Simulation summary

hexagonal La₃BeCrS₇(11-20) in No. 173; r2SCAN meta-GGA; surface formation energy 0.80 J/m2
monoclinic Be₂Sn₂As₃P in No. 5; TASK; calculated difference between the minimum direct gap and the fundamental gap with the TASK functional 0.23 eV
TlCuPSe3 in P21/c; AMSET without the carriers' screening of phonons (r2SCAN's bands fitted to HSE06's, with spin-orbit coupling); polar optical phonon (POP) fraction of intrinsic hole scattering at 600 K 98 %; p-type power factor anisotropy at 600 K (AMSET, best-axis peak over worst-axis value at the same doping) 1.3; doping-optimised p-type AMSET power factor along the most favourable axis at 600 K 2.3 μW/(cm K²); p-type conductivity at p = 10¹⁹ cm⁻³ and 600 K (AMSET) 2 S/cm; AMSET-calculated mobility at 600 K for a hole concentration of 10¹⁹ cm⁻³ 1 cm²/Vs
baddeleyite-type NbON in No. 14, temperature: 300; Boltzmann equation in the hybrid HSE06; average lattice thermal conductivity at 300 K from the Boltzmann transport equation (HSE06) 20.57 W m⁻¹ K⁻¹; lowest directional lattice thermal conductivity at 300 K from the Boltzmann transport equation with HSE06 19.74 W m⁻¹ K⁻¹; highest-to-lowest directional ratio of lattice thermal conductivity κl at 300 K obtained by solving the BTE with HSE06 1.07; mean ratio of phonon linewidth to phonon frequency at 300 K from the Boltzmann equation with HSE06 force constants 0.99 %; wave-like tunneling fraction of κL at 300 K from the Boltzmann transport equation with HSE06 1.85 %
tetragonal CuHg₂AlS₄(102) in No. 82; r2SCAN meta-GGA; surface formation energy 0.44 J/m2
orthorhombic HoFeC₂ in No. 38; DFT (PBEsol); volume per atom 11.6 A^3/atom
B8 BaO; r2SCAN0; magnetic moment 0.00 μB/atom
Cr3Si-type Zr₃Hg(211); r2SCAN meta-GGA; work function Φ 3.65 eV